First-principles data

* C₉H₁₀N₂ (#4): r2SCAN+rVV10 average Bader charge of C 0.14 e, average Bader charge of H 0.15 e, average Bader charge of N -1.34 e
* CsCl-type YCu: r2SCAN L* value 68, a* 5, b* (CIELAB color) 5, colour coordinate C* (CIELAB) 7
* F8 Fe1 Mn2 (#121): r2SCAN+U average Bader volume of Mn 8.4 Å^3, average Bader volume of Fe 7.7 Å^3, average Bader volume of F 12.4 Å^3
* C3 Co3 Cr4 Y2 (#15): r2SCAN nearest-neighbour Cr–C distance 1.96 Å, nearest-neighbour Y–C distance 2.41 Å, Co–Co nearest-neighbor distance 2.57 Å
* LaYO2Te (I4mm): r2SCAN shifted to the HSE06 gap RI at 589 nm (polarization ⊥ c) 2.77, refractive index nc at 589 nm 2.49
* Hg1 I4 Li2 (#121): r2SCAN+rVV10 me* in the ab plane 0.41 mₑ, electron effective mass along c 1.2 mₑ
* Bi2 Cs3 S6 Sc1 (#12): r2SCAN+rVV10 formation enthalpy -1.3 eV per atom
* As1 Cd1 Cs1 Se3 (#14): r2SCAN+rVV10 shifted to the HSE06 gap refractive index n (λ → ∞) 2.35, optical permittivity ε_opt 5.54, RI at 589 nm 2.54, Δn (long-wavelength limit) 0.208, Δn(589 nm) 0.294, Abbe value 7.9
* Al5 Ga2 (#15): r2SCAN average Bader volume of Ga 19.6 Å^3, average Bader volume of Al 15.3 Å^3
* Sr8Pd5Au (I-4): r2SCAN G 14.0 GPa, tensile modulus 37.0 GPa, Poisson's ratio (μ) 0.32, D_calc 5.69 g cm⁻³, bulk modulus (K) 34.4 GPa, universal elastic anisotropy (AU) 1.2
* Gd3 In5 O12 (#230): r2SCAN average Bader charge of Gd 2.22 e, average Bader charge of In 1.87 e, average Bader charge of O -1.33 e
* LaNiZnSn2 (P4/nmm): r2SCAN bulk elastic modulus 83 GPa
* As2 Ba1 O8 Sn1 (#12): r2SCAN density of states effective mass for electrons 0.48 mₑ, electron effective density of states (Nc) at 300 K 8.3e+18 cm^-3, energy separation between the two lowest conduction bands 2.33 eV, hole effective mass mh* 2.6 mₑ, hole density-of-states effective mass 3.4 mₑ, valence-band effective DOS at 300 K 1.6e+20 cm^-3
* Ga4 La3 Pt7 (#12): r2SCAN electronic density of states N(EF) with SO coupling 0.38 per eV per atom
* Ga2 In5 Mg1 (#139): r2SCAN average Bader volume of Mg 8.3 Å^3, average Bader volume of In 27.4 Å^3, average Bader volume of Ga 22.5 Å^3
* Cu2 In1 Mg6 (#71): r2SCAN spectral extent of optical hyperbolicity 0.00 eV, average imaginary part of the interband relative permittivity (800–2500 nm) 83